Cd2SiTe4 (I-42m) by r2SCAN meta-GGA -> electron effective mass m* 0.19 m0
Hf2Sn3S6Se4 (P3m1), at 1 GPa by r2SCAN+rVV10 -> electron effective mass m* 0.52 m0
GaAl2As3 (P3m1), (0001)-plane biaxial strain: +3.6%, cell clamped out of plane by GGA-PBEsol -> electron effective mass m* 0.05 m0
GaAl4PAs4 (R3m), lattice fixed to that of InAl4PAs4 by SCAN -> electron effective mass m* 0.11 m0
W3Se3S2Te (Cm), applied [100]–[010] shear of +4.5% by GFN1-xTB (tight binding) (remark: doubtful: it relaxed to a cell whose proportions differ from the given one's by over 8%) -> electron effective mass m* 0.53 m0
Al2SeSCl2 (Pm), +2.4% uniaxial strain along [010], other dimensions held by rev-vdW-DF2 -> electron effective mass m* 0.31 m0
lead zinc tungstate (Pb2ZnWO6) (Fm-3m) by TASK -> electron effective mass m* 1.45 m0
ZrTa3O6 (R-3) by EV93 -> electron effective mass m* 2.66 m0
V2MoO8 (Cmm2) by GGA-PBEsol -> electron effective mass m* 0.93 m0
LaScAl2O6 (P4/mmm), applied [100]–[001] shear of +0.75% by r2SCAN meta-GGA -> electron effective mass m* 0.80 m0
P2TeS8 (C2/m) by rVV10 (remark: doubtful: it relaxed to a cell whose proportions differ from the given one's by over 8%) -> electron effective mass m* 0.20 m0
HfWO5 (C2/m), under uniaxial strain of -0.5% in the [001] direction by GGA-PBEsol (remark: doubtful) -> electron effective mass m* 1.29 m0